DFT results

PBEsol ΔSCF on r2SCAN+rVV10 geometries gives a surface O atom (bonded to Si, and to Si of the adsorbate; 0.3 Å below the adsorbate-free surface's top heavy atom; one of 2 alike) beside the adsorbed product of the step O-H* + O-SiCl3* → (O)2SiCl2* + HCl (earlier: SiCl4 binds at O-H and loses Cl as HCl) on a-SiO₂ with OH coverage of 4.1 nm⁻² (0.69 nm⁻² coverage) (remark: its lab check passed, but had no case like this; one small patch, and a learned potential made the glass; the surface is metastable, as it has a lower form; the product may have lower forms) an EB(O 1s) (adsorbate-free surface E_vac = 0, calibrated to one experimental line) of 538.52 eV and an O 1s core-level shift with respect to the substrate line of 0.36 eV. HSE06 ΔSCF on r2SCAN+rVV10 geometries predicts that an O atom (bonded to H and C; donating an H bond to O) of intact adsorbed acetic acid on bare, unpassivated amorphous InGaZnO₄ (0.86 nm⁻² coverage) (remark: its lab check passed, but had no case like this; one small patch, and a learned potential made the glass; at best metastable, as a reacted form is lower) has an EB(O 1s) (adsorbate-free surface E_vac = 0, calibrated to one experimental line) of 538.68 eV and an O 1s core-level shift with respect to the substrate line of 2.64 eV. r2SCAN ΔSCF on r2SCAN+rVV10 geometries gives a surface O atom (bonded to H and 2 Al; donating an H bond to O; 1.3 Å below the surface's top heavy atom) of a-Al₂O₃ with OH coverage of 7.2 nm⁻² (remark: one small patch, and a learned potential made the glass; the surface is metastable, as it has a lower form) an O 1s CEBE (vs. vacuum, calibrated to one measured line) of 537.32 eV, an O 1s core-level shift with respect to the substrate line of 1.29 eV, an O 1s BE shift from the substrate line (initial-state part only) of 0.54 eV and a core-hole screening contribution to the O 1s BE shift relative to the substrate signal of 0.75 eV. r2SCAN ΔSCF on r2SCAN+rVV10 geometries predicts that a surface O atom (bonded to Hf, and to Hf of the adsorbate; accepting an H bond from O; level with the adsorbate-free surface's top heavy atom) beside the adsorbed product of the step O-Hf(NMe2)3* + O3 → O-Hf(NMe2)2(NMeCH2-OOOH)* (earlier: Hf(NMe2)4 binds at O-H and loses NMe2 as HNMe2) on hydroxylated monoclinic HfO₂(1̄11) surface (2.3 terminal OH/nm², 2.3 bridging OH/nm²) (0.76 nm⁻² coverage) (remark: its lab check passed, but had no case like this; the product may have lower forms) has an EB(O 1s) (adsorbate-free surface E_vac = 0, calibrated to one experimental line) of 534.75 eV, an O 1s core-level shift with respect to the substrate line of -0.45 eV, an O 1s BE shift from the substrate line (initial-state part only) of -0.47 eV and a core-hole screening contribution to the O 1s BE shift relative to the substrate signal of 0.02 eV. r2SCAN ΔSCF on r2SCAN+rVV10 geometries predicts that an O atom (in C5H9O2; bonded to H and C; donating an H bond to O) of reacted acetylacetone (enol) (turned into C5H9O2 (with H from the slab, on Si)) on Si(100)-(2×1), with one H on each dimer atom (coverage 0.85 per nm²) (remark: other products may be lower) has an EB(O 1s) (adsorbate-free surface E_vac = 0, calibrated to one experimental line) of 537.36 eV. HSE06 ΔSCF on r2SCAN+rVV10 geometries gives an O atom (in C2H3O2; bonded to C, and to Zn of the surface; one of 2 alike) of reacted acetic acid (split into C2H3O2 (on Zn) and H (on O)) on hydroxyl-terminated wurtzite ZnO(0001) with bridging OH at a surface density of 5.6 nm⁻² (0.92 nm⁻² coverage) (remark: the slab has an unscreened polarization field; the slab's own field lowers the top's lines by roughly 0.2 eV against the substrate's; other products may be lower) an EB(O 1s) (adsorbate-free surface E_vac = 0, calibrated to one experimental line) of 535.13 eV and an O 1s core-level shift with respect to the substrate line of 2.01 eV. r2SCAN ΔSCF on r2SCAN+rVV10 geometries predicts that an O atom (in CO; bonded to C) of reacted tricarbonyl(2,3-dimethylbutadiene)ruthenium (split into C8H10O2Ru (on Al and Ru) and CO (on Ru)) on clean (110) surface of RuAl (1.00 nm⁻² coverage) (remark: its lab check passed, but had no case like this; other products may be lower) has an EB(O 1s) (EF = 0, calibrated to one experimental line) of 530.69 eV. r2SCAN ΔSCF on r2SCAN+rVV10 geometries gives an O atom (bonded to C, and to 2 Al of the surface) of intact adsorbed HCHO on clean (110) surface of NiAl (1.08 nm⁻² coverage) (remark: its lab check passed, but had no case like this) an EB(O 1s) (EF = 0, calibrated to one experimental line) of 531.19 eV. PBEsol ΔSCF on r2SCAN+rVV10 geometries gives an O atom (in HO2; bonded to O, and to 2 Ru of the surface) of reacted O2 (turned into HO2 (with H from the slab, on Ru)) on H-covered Ru(0001) (θ = 1 ML, fcc sites) (0.99 nm⁻² coverage) (remark: other products may be lower) an EB(O 1s) (EF = 0, calibrated to one experimental line) of 531.52 eV. RPBE ΔSCF on r2SCAN+rVV10 geometries predicts that an O atom (in CO; bonded to C, and to Mo of the surface) of reacted COS (split into CO (on Mo) and S (on Mo)) on bare Mo(110) slab (0.89 nm⁻² coverage) (remark: its lab check passed, but had no case like this; other products may be lower) has an EB(O 1s) (EF = 0, calibrated to one experimental line) of 530.97 eV. r2SCAN ΔSCF on r2SCAN+rVV10 geometries predicts that an O atom (in C10H10Co2O4; bonded to C; O-C 1.18 Å; one of 2 alike) of reacted dicobalt hexacarbonyl tert-butylacetylene (split into C10H10Co2O4 (on Ir), CO (on Ir and O) and CO2 (with O from the slab, with no bond to the surface)) on Ir(111) with a quarter monolayer of O adsorbed at fcc hollows in a (2×2) pattern (0.98 nm⁻² coverage) (remark: its lab check passed, but had no case like this; other products may be lower) has an EB(O 1s) (EF = 0, calibrated to one experimental line) of 530.49 eV. HSE06 ΔSCF on r2SCAN+rVV10 geometries gives an O atom (bonded to 2 Si of the surface) of reacted MoO2Cl2 (split into Cl2HMoO (with H from the slab, on Ge) and O (on Si)) on Si₀.₅Ge₀.₅(100)-(2×1):H with one H per dimer atom (0.82 nm⁻² coverage) (remark: its lab check passed, but had no case like this; one random arrangement of the alloy; other products may be lower) an EB(O 1s) (adsorbate-free surface E_vac = 0, calibrated to one experimental line) of 535.65 eV. HSE06 ΔSCF on r2SCAN+rVV10 geometries gives a surface O atom (bonded to Ti, and to Hf of the adsorbate; accepting an H bond from O; 0.1 Å above the adsorbate-free surface's top heavy atom) beside reacted Hf(NMe2)4 (turned into C8H25HfN4 (with H from the slab, on O and Ti)) on hydroxylated anatase TiO₂(001) surface (4.7 terminal OH/nm²) (0.78 nm⁻² coverage) (remark: its lab check passed, but had no case like this; the real surface's full reconstruction is left out; other products may be lower) an EB(O 1s) (adsorbate-free surface E_vac = 0, calibrated to one experimental line) of 535.51 eV and an O 1s core-level shift with respect to the substrate line of -0.24 eV.